Computed values

H interstitial near the amorphous Al2O3/monolayer MoS2 interface, on the a-Al2O3 side, 2.4 Å from interface 1, bonds: 1 O at charge +1, 1 H at charge -1 by HSE06+D3(BJ) (remark: one site in one model; shallow levels aren't counted; its depth differs with its charge) => stable charge across the gap of monolayer MoS2 1 e